At the r²SCAN level, Ti4TaRu3Cu2 [R3m, no. 160] shows a cell parameter a of 4.360 angstrom, a lattice constant c of 26.66 angstrom, a mass per unit volume of 9.111 g cm⁻³, a nearest-neighbor distance averaged over all atoms of 2.638 angstrom and a shortest interatomic distance of 2.597 angstrom. At the HSE level, the (110) surface of Ca2Ni3O8 [C2/m] (10.0 Å film) shows an electron affinity of 4.45 eV. At the r2SCAN+SOC level, Fr2PtH2 (100) [I4/mmm, no. 139] (t_film = 4.4 Å) shows a calculated smallest direct gap of 1.374 eV. At the r2SCAN+SOC level, Hf3ZrC2Sn2 [P3m1, no. 156] shows a D(E) averaged from about 0.4 eV below to about 0.4 eV above EF of 0.346 states/eV per atom.